First-principles data

At the HSE level, a nearest-neighbor Mg_B–C_N pair in boron nitride in F4̄3m, #216 (charge -1, spin 1/2, about C3v symmetry, nucleus: C with 3 B at 1.54 Å and 1 Mg at 1.88 Å, part of the defect and with the most spin) shows a smallest-magnitude principal value of the ¹³C hyperfine tensor of 4.95 MHz, a middle principal component of the carbon-13 HFC tensor (ordered by magnitude) of 4.95 MHz, a ¹³C hyperfine tensor eigenvalue with the largest absolute value of 218 MHz and a core contribution to A_iso(¹³C) of -81.1 MHz. At the HSE level, Al on Zr's site next to C on O's site in monoclinic ZrO2 in P21/c (charge +2, spin 1/2, on the O site with 3 Zr at a mean 2.09 Å, about C1 symmetry, nucleus: C with 2 O at 1.34 to 1.38 Å, 1 Al at 1.94 Å and 1 Zr at 2.63 Å, part of the defect and with the most spin) shows a smallest-magnitude principal value of the ¹³C hyperfine tensor of -0.32 MHz, a middle principal component of the carbon-13 HFC tensor (ordered by magnitude) of 3.25 MHz, a ¹³C hyperfine tensor eigenvalue with the largest absolute value of 160 MHz and a core contribution to A_iso(¹³C) of -58.3 MHz. At the HSE level, the Cu_Si defect in zinc-blende silicon carbide (3C polytype, charge -2, spin 1/2, about C1 symmetry, nucleus: C with 3 Si at 1.81 to 1.84 Å and 1 Cu at 2.01 Å, 2.01 Å from the atom with the most spin) shows a smallest-magnitude principal value of the ¹³C hyperfine tensor of 23.2 MHz, a middle principal component of the carbon-13 HFC tensor (ordered by magnitude) of 23.7 MHz, a ¹³C hyperfine tensor eigenvalue with the largest absolute value of 67.6 MHz and a core contribution to A_iso(¹³C) of -16.0 MHz. At the HSE level, Ge on C's site next to O on C's site in C in Fd-3m (charge -1, spin 1/2, about C1 symmetry, nucleus: C with 4 C at 1.53 to 1.55 Å, 2.32 Å from the atom with the most spin) shows a smallest-magnitude principal value of the ¹³C hyperfine tensor of 21.1 MHz, a middle principal component of the carbon-13 HFC tensor (ordered by magnitude) of 21.9 MHz, a ¹³C hyperfine tensor eigenvalue with the largest absolute value of 28.0 MHz and a core contribution to A_iso(¹³C) of -1.37 MHz. According to HSE, a nearest-neighbor C_N–Be_Al pair in wurtzite aluminum nitride (charge +1, spin 1/2, about Cs symmetry, nucleus: C with 1 N at 1.53 Å, 1 Be at 1.85 Å and 3 Al at 1.94 to 2.23 Å, part of the defect and with the most spin) (remark: this charge is never the stable one) has a smallest-magnitude principal value of the ¹³C hyperfine tensor of -12.3 MHz, a middle principal component of the carbon-13 HFC tensor (ordered by magnitude) of -13.3 MHz, a ¹³C hyperfine tensor eigenvalue with the largest absolute value of 145 MHz and a core contribution to A_iso(¹³C) of -59.3 MHz. At the HSE level, a nearest-neighbor V_Al–C_Al pair in α-alumina in R3̄c, #167 (charge 0, spin 1, about C1 symmetry, nucleus: C with 3 O at 1.28 to 1.29 Å, part of the defect, 6.87 Å from the atom with the most spin) (remark: the ground state is unsure) shows a smallest-magnitude principal value of the ¹³C hyperfine tensor of -0.33 MHz, a middle principal component of the carbon-13 HFC tensor (ordered by magnitude) of -0.39 MHz, a ¹³C hyperfine tensor eigenvalue with the largest absolute value of 0.73 MHz and a core contribution to A_iso(¹³C) of 0.00 MHz.